Calculated properties

compound; theory; remark; base-10 logarithm of the limiting high-pressure rate constant k∞ in cm³ molecule⁻¹ s⁻¹ at 100 °C; base-10 logarithm of the limiting high-pressure rate constant k∞ in cm³ molecule⁻¹ s⁻¹ at 200 °C; base-10 logarithm of the limiting high-pressure rate constant k∞ in cm³ molecule⁻¹ s⁻¹ at 300 °C; base-10 logarithm of the limiting high-pressure rate constant k∞ in cm³ molecule⁻¹ s⁻¹ at 400 °C
gas-phase reaction Ta(CH3)Cl2I2 + HI → TaCl2I3 + CH4; transition-state theory with Eckart tunneling on PW6B95-D3(BJ)//ωB97X-D3(BJ); the same calculation in ωB97M-V missed its lab check on rates; -18.7; -17.9; -17.3; -16.8